First-principles data

r2SCAN+rVV10+SOC predicts that CsK3Zn2Se4 in Cm has an enthalpy of formation of -1.22 eV/atom. PBEsol predicts that Cd<sub>3</sub>HgSe<sub>7</sub>Zn<sub>3</sub> in R3m, no. 160 has an isotropic shear modulus μ (Hill approximation) of 18.92 GPa, an E<sub>VRH</sub> of 50.98 GPa, an elastic stiffness c11 of 83.07 GPa, an elastic stiffness c12 of 40.60 GPa, an elastic stiffness c13 of 38.97 GPa and an elastic stiffness c33 of 99.60 GPa. r2SCAN gives Se<sub>4</sub>Tl<sub>3</sub>V in I-43m, no. 217 a V/N of 29.9 Å^3/atom. PBEsol gives CuTaZn<sub>2</sub> in P4mm, no. 99 a V/N of 14.0 Å^3/atom. r2SCAN gives Ge<sub>2</sub>Mg in R-3m, no. 166 a V/N of 20.8 Å^3/atom. PBEsol predicts that AgC<sub>2</sub>SnZr<sub>4</sub> in P-6m2, no. 187 has a softest optical mode frequency at q = 0 (negative if unstable) of 54.28 cm-1, an ab-plane electron-phonon resistivity at 300 K of 27.16 μΩ cm and a 300 K electron mean free path of 4.708 nm. rVV10 gives ZrTe2 in R-3m a softest optical mode frequency at q = 0 (negative if unstable) of 94.29 cm-1. HSE06 gives AgAl<sub>3</sub>Au<sub>5</sub>Zr<sub>3</sub> in Imm2, no. 44 an enthalpy of formation of -0.53 eV/atom. MS0 gives Au2Ag3 in R-3m a V/N of 16.8 Å^3/atom. r2SCAN gives AgAu<sub>5</sub>NbS<sub>8</sub>Ta in P-4m2, no. 115 a V/N of 26.3 Å^3/atom. HSE06 predicts that moncheite (PtTe<sub>2</sub>) (sheared by +0.75% between the [1-100] and [11-20] axes) has a mean density of states in a window of roughly ±0.2 eV centred on E<sub>F</sub> of 0.311 states/eV per atom, a mean magnitude of the group velocity on the Fermi surface of 5.386 10⁵ m/s, a strain energy E<sub>s</sub> of 0.250 meV atom⁻¹ and a shearing stress of 0.425 GPa. r2SCAN+D4 predicts that Li2TlGaSe4 in I-4 has a theoretical minimum direct band gap of 1.675 eV. vdW-DF-C09 predicts that Ge<sub>2</sub>I<sub>6</sub>Mg in C2/m, no. 12 has an enthalpy of formation of -1.24 eV/atom. HSE06 predicts that CrB-type BNb (+0.8% (001) biaxial strain) (remark: without LO-TO splitting) has a highest optical phonon frequency at Γ of 620 cm-1. PBEsol gives AuPSr<sub>2</sub> in Fm-3m, no. 225 a bulk modulus B of 51 GPa. HSE06 predicts that AsLaRu<sub>2</sub>Si in I4mm, no. 107 has a bulk modulus B of 137 GPa. PBEsol gives Al<sub>2</sub>BGa<sub>2</sub>P<sub>5</sub> in R3m, no. 160 (+1.5% (10-10) biaxial strain) a theoretical band gap E<sub>g</sub> of 0.71 eV. PET-OMat-S (machine-learned potential) predicts that TiIrRuGe in I-4m2 has an isotropic shear modulus μ (Hill approximation) of 79.38 GPa, an E<sub>VRH</sub> of 212.7 GPa, an elastic stiffness c11 of 295.1 GPa, an elastic stiffness c12 of 194.7 GPa, an elastic stiffness c13 of 175.5 GPa and an elastic stiffness c33 of 306.3 GPa. LAK gives Co<sub>2</sub>Si<sub>2</sub>Zn in P4/mbm, no. 127 (remark: doubtful: it includes the strain energy of another functional's geometry) an enthalpy of formation of -0.01 eV/atom. MS2 predicts that AgAlO<sub>8</sub>Se<sub>2</sub> in C2/m, no. 12 has a theoretical minimum direct band gap of 2.189 eV. r2SCAN+D3(BJ)+SOC gives 1T-Te<sub>2</sub>V in P-3m1, no. 164 (-4.5% biaxial strain in (0001), no Poisson relaxation) a net spin moment of 0.43 Bohr magnetons per atom. r2SCAN+D3(BJ) predicts that 2H-S<sub>2</sub>Sn in P-3m1, no. 164 (+0.8% uniaxial deformation along [11-20]) has a V/N of 23.1 Å^3/atom. PBEsol gives AsCuLa<sub>2</sub>S<sub>5</sub> in Ima2, no. 46 (remark: doubtful) a CBM effective mass of 0.54 mₑ. r2SCAN predicts that L12 Ni<sub>3</sub>Sn (+1.5% (001) biaxial strain) has a D<sub>calc</sub> of 9.623 g/cm³, a ⟨d<sub>NN</sub>⟩ of 2.607 Å, a minimum first-shell distance around Ni of 2.607 Å, a maximum distance from Ni to its first-shell neighbors of 2.647 Å and an ε<sub>⊥</sub> (normal to the (001) plane) of -1.588 %. r2SCAN predicts that AuGaSe<sub>3</sub>Zn in Cm, no. 8 (remark: without LO-TO splitting) has a highest optical phonon frequency at Γ of 264 cm-1. MACE-MPA-0 (machine-learned potential) gives CuPt<sub>3</sub> in P4/mmm, no. 123 a V/N of 14.8 Å^3/atom. r2SCAN gives GaInN<sub>4</sub>Sc<sub>2</sub> in P2/m, no. 10 (+1.6% (001) biaxial strain) a V/N of 11.6 Å^3/atom. EV93 predicts that AcAs<sub>3</sub>NPZn<sub>2</sub> in Cm, no. 8 (remark: doubtful) has a CBM effective mass of 0.15 mₑ. MACE-MPA-0 (machine-learned potential) predicts that CGa<sub>2</sub>Hf<sub>6</sub> in P4/mmm, no. 123 has an isotropic shear modulus μ (Hill approximation) of 72.17 GPa, an E<sub>VRH</sub> of 184.4 GPa, an elastic stiffness c11 of 228.4 GPa, an elastic stiffness c12 of 99.57 GPa, an elastic stiffness c13 of 103.8 GPa and an elastic stiffness c33 of 179.7 GPa. r2SCAN predicts that CoIr<sub>3</sub>Sb<sub>4</sub>Te<sub>4</sub> in R3, no. 146 (+2.4% biaxial strain in (0001), no Poisson relaxation) has a softest optical mode frequency at q = 0 (negative if unstable) of 88.90 cm-1. r2SCAN predicts that V$_{2}$GaC MAX phase (ε_[11-20] = +1.2%, uniaxial) (remark: without LO-TO splitting) has a highest optical phonon frequency at Γ of 701 cm-1. evGW@r2SCAN predicts that Al4PAs3 in Pmm2 has a theoretical band gap E<sub>g</sub> of 2.22 eV.